In experiments on TiRh (phase not stated), the density is 8.31 g/cm³. r²SCAN gives tetragonal TiRh a crystal density of 8.50 g/cm3, a decomposition energy (negative if stable) of 24 meV atom⁻¹, a cohesive energy of the solid of 5.85 eV/atom and a total density of states (TDOS) at E<sub>F</sub> of 1.12 per eV per atom.
r²SCAN gives DyRhBi (P-62m) a crystal density of 11.88 g/cm3, a decomposition energy (negative if stable) of -25 meV atom⁻¹ and a total density of states (TDOS) at E<sub>F</sub> of 0.49 per eV per atom.
r2SCAN+U predicts that Li<sub>2</sub>FeO<sub>3</sub> (#12) has a crystal density of 3.91 g/cm3, a decomposition energy (negative if stable) of 36 meV atom⁻¹ and a total density of states (TDOS) at E<sub>F</sub> of 0.10 per eV per atom.
r²SCAN predicts that ZrTi<sub>2</sub>S<sub>6</sub> (#162) has a crystal density of 3.26 g/cm3, a decomposition energy (negative if stable) of 17 meV atom⁻¹ and a cohesive energy of the solid of 5.22 eV/atom.
r²SCAN gives ordered Zr<sub>0.5</sub>Ti<sub>1.5</sub>As (#139) a crystal density of 6.32 g/cm3, a cohesive energy of the solid of 5.24 eV/atom and a total density of states (TDOS) at E<sub>F</sub> of 0.592 per eV per atom.
r²SCAN gives Sr<sub>2</sub>BiNbO<sub>6</sub> (#146) a crystal density of 6.14 g/cm3, a decomposition energy (negative if stable) of 72 meV atom⁻¹ and a cohesive energy of the solid of 5.60 eV/atom.
r2SCAN+rVV10 gives ordered LuCr<sub>2</sub>Ga<sub>0.5</sub>Al<sub>0.5</sub> (#166) a crystal density of 7.85 g/cm3, a decomposition energy (negative if stable) of 87 meV atom⁻¹ and a cohesive energy of the solid of 4.08 eV/atom.
As measured, GeSb4Te7 (P-3m1) has a density of 6.503 g/cm³ (trigonal, calculated from lattice parameters). r2SCAN+D4 predicts that trigonal GST147 has a crystal density of 6.30 g/cm3 and a decomposition energy (negative if stable) of -1 meV atom⁻¹.
r2SCAN+rVV10 predicts that K4Br3Cl (Pm-3m) has a crystal density of 2.64 g/cm3, a decomposition energy (negative if stable) of 7 meV atom⁻¹ and a cohesive energy of the solid of 3.23 eV/atom.
Measurements on SrThO3 (Pnma) find a density of 7.07 g/cm³ (orthorhombic perovskite, theoretical density). r²SCAN gives strontium thorate (#62) a crystal density of 7.19 g/cm3 and a cohesive energy of the solid of 6.88 eV/atom.
optB86b-vdW gives ordered Ta<sub>0.5</sub>Nb<sub>0.5</sub>SeCl (#156) a crystal density of 6.74 g/cm3.
r²SCAN predicts that barium aluminum borate difluoride (#190) has a crystal density of 4.47 g/cm3, a decomposition energy (negative if stable) of -22 meV atom⁻¹ and a cohesive energy of the solid of 6.21 eV/atom.
r²SCAN gives RbSiF<sub>5</sub> (#155) a crystal density of 3.15 g/cm3 and a decomposition energy (negative if stable) of 8 meV atom⁻¹.
r²SCAN gives Cs<sub>2</sub>Ti<sub>3</sub>O<sub>7</sub> (#113) a crystal density of 3.66 g/cm3, a decomposition energy (negative if stable) of 44 meV atom⁻¹ and a cohesive energy of the solid of 5.92 eV/atom.
r²SCAN predicts that GdFe<sub>3</sub>B<sub>2</sub> (#191) has a crystal density of 8.26 g/cm3, a cohesive energy of the solid of 5.27 eV/atom and a total density of states (TDOS) at E<sub>F</sub> of 0.49 per eV per atom.
rev-vdW-DF2 predicts that Sr<sub>2</sub>YH<sub>7</sub> (#156) has a crystal density of 3.50 g/cm3.
r²SCAN predicts that VRuB3 (Cmcm) has a crystal density of 7.13 g/cm3, a decomposition energy (negative if stable) of 57 meV atom⁻¹, a cohesive energy of the solid of 6.46 eV/atom and a total density of states (TDOS) at E<sub>F</sub> of 0.47 per eV per atom.
r2SCAN+rVV10 gives Hg<sub>5</sub>As<sub>2</sub>I<sub>4</sub> (#82) a crystal density of 7.24 g/cm3, a decomposition energy (negative if stable) of 15 meV atom⁻¹ and a cohesive energy of the solid of 1.64 eV/atom.
BEEF-vdW predicts that LaAgH<sub>3</sub> (#221) has a crystal density of 6.58 g/cm3 and a total density of states (TDOS) at E<sub>F</sub> of 0.38 per eV per atom.
In experiments on BiPO4 (P21/m), the density is 6.323 g/cm³. r2SCAN+rVV10 gives BiPO4 (I41/amd) a crystal density of 6.50 g/cm3, a decomposition energy (negative if stable) of 39 meV atom⁻¹ and a cohesive energy of the solid of 5.03 eV/atom.
r²SCAN gives MgNi6ZnN2 (Fm-3m) a crystal density of 7.40 g/cm3, a decomposition energy (negative if stable) of 58 meV atom⁻¹, a cohesive energy of the solid of 4.25 eV/atom and a total density of states (TDOS) at E<sub>F</sub> of 0.52 per eV per atom.
r2SCAN+rVV10 predicts that CsAu3Cd4 (P4/mmm) has a crystal density of 9.68 g/cm3, a decomposition energy (negative if stable) of 49 meV atom⁻¹, a cohesive energy of the solid of 2.37 eV/atom and a total density of states (TDOS) at E<sub>F</sub> of 0.35 per eV per atom.
r²SCAN predicts that caesium titanium bromide (#225) has a crystal density of 4.15 g/cm3, a decomposition energy (negative if stable) of -81 meV atom⁻¹ and a cohesive energy of the solid of 3.32 eV/atom.
r2SCAN+rVV10 predicts that Nd2CBr2 (P-3m1) has a crystal density of 5.80 g/cm3 and a decomposition energy (negative if stable) of 75 meV atom⁻¹.